First-principles data

Pb4MgSe4S (space group I4) by HSE06 hybrid DFT (remark: doubtful: it includes the strain energy of another functional's geometry) → energy of mixing from Pb4MgS5 and Pb4MgSe5 in the I4 structure -3.848 meV/atom